Crystal	Space group	Case	Method	Result
InAl2Sc3N6	P31m	-	rev-vdW-DF2	calculated direct band gap 2.365 eV
HfSc2BaO6	P4/mmm	-	PBE	electron effective mass 0.61 m_0
ZnMn2Se4	Fd-3m	+0.5% uniaxial strain along [001]	PBE	magnetic moment 1.09 μB per atom
In4O4TeSe	Cmmm	-	SevenNet-l3i5 (machine-learned potential)	K_0 75 GPa
Pt5La	P6/mmm	(0001) biaxial strain, ε_∥ = +3%, ε_⊥ = 0	PBEsol	average nearest-neighbour interatomic distance 2.792 angstrom; minimum first-shell distance around Pt 2.711 angstrom; longest Pt–neighbour distance in the first coordination sphere 2.772 angstrom
ordered Ga0.5Sc0.5N	P-3m1	-	PET-OMAD-S (machine-learned potential)	energy relative to the P3m1 ordering -1.420 meV atom⁻¹
TaVO4	Cmc2_1	P = 5 GPa	LDA+U	largest local magnetic moment (spin contribution) 1.922 Bohr magnetons
TiSiC2	P3m1	P3m1 ordered phase, 38% dissimilar pairs	r2SCAN	electron effective mass 1.14 m_0